Simulation summary

[r2SCAN] WRhPdPt (space group P4mm): states at Fermi level with spin-orbit coupling = 0.72 per eV per atom
[r2SCAN] W3Al2GeSi3 (space group C2): states at Fermi level with spin-orbit coupling = 0.39 per eV per atom
[r2SCAN] K2IrOs3O12 (space group C2): states at Fermi level with spin-orbit coupling = 0.39 per eV per atom, cohesive energy with spin-orbit coupling = 4.91 eV/atom
[r2SCAN] MgPt4ZnAl2 (space group R-3m): states at Fermi level with spin-orbit coupling = 0.38 per eV per atom, cohesive energy with spin-orbit coupling = 4.72 eV/atom
[r2SCAN] Sr2Sn3Ge (space group Imm2): states at Fermi level with spin-orbit coupling = 0.35 per eV per atom
[r²SCAN+rVV10] yttrium tin arsenide Y₂SnAs (space group Cmcm, No. 63): states at Fermi level with spin-orbit coupling = 0.35 per eV per atom
[r2SCAN] Sr-Au-Ga compound Sr₂AuGa₂ (space group C2/m, No. 12): states at Fermi level with spin-orbit coupling = 0.55 per eV per atom
[r2SCAN] Ta-Ni-Ru compound Ta₂Ni₂Ru (space group P4/mbm, No. 127): states at Fermi level with spin-orbit coupling = 0.61 per eV per atom, cohesive energy with spin-orbit coupling = 6.34 eV/atom
[r2SCAN] calcium iridium copper silicide Ca₃Ir₂Cu₂Si₄ (space group Immm, No. 71): states at Fermi level with spin-orbit coupling = 0.30 per eV per atom, cohesive energy with spin-orbit coupling = 4.84 eV/atom
[r2SCAN] Cr₂Hf₂Si₂C (space group C2/m, No. 12): states at Fermi level with spin-orbit coupling = 0.59 per eV per atom, cohesive energy with spin-orbit coupling = 5.65 eV/atom
[r2SCAN] SrAu2Sn2 (space group I4/mmm): states at Fermi level with spin-orbit coupling = 0.34 per eV per atom
[r2SCAN] Sc-Au-Zn-Ga compound Sc₃Au₄Zn₂Ga₂ (space group P3̄m1, No. 164): states at Fermi level with spin-orbit coupling = 0.40 per eV per atom
[r2SCAN] Tc₂SbO₆ (space group C2/c, No. 15): states at Fermi level with spin-orbit coupling = 0.12 per eV per atom
[r2SCAN] Zr-Co-Pt compound Zr₃Co₈Pt (space group R3m, No. 160): states at Fermi level with spin-orbit coupling = 0.82 per eV per atom, cohesive energy with spin-orbit coupling = 5.20 eV/atom
[r²SCAN+rVV10] ThSbSe (space group P4/nmm, No. 129): states at Fermi level with spin-orbit coupling = 0.43 per eV per atom
[r2SCAN] Ta-Ni-Ru-Pd compound TaNiRuPd (space group Pmmm, No. 47): states at Fermi level with spin-orbit coupling = 0.53 per eV per atom